DFT results

Q: What does r²SCAN+rVV10 give for V2OSe2 (I4/mmm)?
A: The net magnetic moment μ is 0.0 Bohr magnetons per atom.

Task: estimate the r²SCAN0 result for LiBeCl3 (C2/m).
Answer: net magnetic moment μ 0.0 Bohr magnetons per atom

Task: estimate the r²SCAN result for Bi4Ti3Gd (Fmmm).
Answer: net magnetic moment μ 0.9 Bohr magnetons per atom

Task: estimate the GGA-PBE result for PdCoLiF6 (P-31c).
Answer: net magnetic moment μ 0.0 Bohr magnetons per atom

Task: estimate the r²SCAN result for Fe2KRb2S4 (Cmcm).
Answer: net magnetic moment μ 0.0 Bohr magnetons per atom

Task: estimate the r²SCAN+rVV10 result for AlBi2I5 (P2_1/m).
Answer: net magnetic moment μ 0.0 Bohr magnetons per atom

Task: estimate the rev-vdW-DF2 result for NbTe3 (Cmcm).
Answer: net magnetic moment μ 0.0 Bohr magnetons per atom

Q: What does r²SCAN give for Ta3Pb2TlO10 (Amm2)?
A: The net magnetic moment μ is 0.0 Bohr magnetons per atom.

Task: estimate the r²SCAN+rVV10 result for Tl11Cd2Cs5 (Amm2).
Answer: net magnetic moment μ 0.0 Bohr magnetons per atom

Q: What does r²SCAN+rVV10 give for Bi3Lu4 (I-43d)?
A: The net magnetic moment μ is 0.4 Bohr magnetons per atom.

Q: What does r²SCAN+D4 give for (C4H7N)2(Br2) (C2/m)?
A: The net magnetic moment μ is 0.0 Bohr magnetons per atom.

Q: What does r²SCAN give for Li3Sr2CaAs3 (P-6m2)?
A: The net magnetic moment μ is 0.0 Bohr magnetons per atom.

Q: What does r²SCAN give for TaK3Se6 (P-42m)?
A: The net magnetic moment μ is 0.0 Bohr magnetons per atom.

Task: estimate the r²SCAN result for RuAlCaBaO6 (P1).
Answer: net magnetic moment μ 0.0 Bohr magnetons per atom

Task: estimate the r²SCAN+rVV10 result for AlCsSiO4 (C2/m).
Answer: net magnetic moment μ 0.0 Bohr magnetons per atom

Task: estimate the r²SCAN result for Fe2MnNi3O8 (Cm).
Answer: net magnetic moment μ 0.4 Bohr magnetons per atom

Task: estimate the r²SCAN+rVV10 result for ZnPrLi2Sb2 (P3m1) (remark: 4f moments left out).
Answer: net magnetic moment μ 0.0 Bohr magnetons per atom

Q: What does GGA-PBE give for Sc3Ga (Pm-3m)?
A: The net magnetic moment μ is 0.3 Bohr magnetons per atom.

Task: estimate the r²SCAN result for Al6TcTi (P4/mmm) (remark: the magnetic order is undecided).
Answer: net magnetic moment μ 0.0 Bohr magnetons per atom

Q: What does r²SCAN+U give for VCuF8 (C2/m)?
A: The net magnetic moment μ is 0.0 Bohr magnetons per atom.

Task: estimate the r²SCAN+U result for Hg2FeWO6 (P1).
Answer: net magnetic moment μ 0.0 Bohr magnetons per atom

Q: What does r²SCAN give for Mn2Pd2Al (I4/mmm)?
A: The net magnetic moment μ is 0.0 Bohr magnetons per atom.

Task: estimate the r²SCAN result for ThTlF5 (P-1).
Answer: net magnetic moment μ 0.0 Bohr magnetons per atom

Q: What does r²SCAN+rVV10 give for RbSrAs (Pnma)?
A: The net magnetic moment μ is 0.0 Bohr magnetons per atom.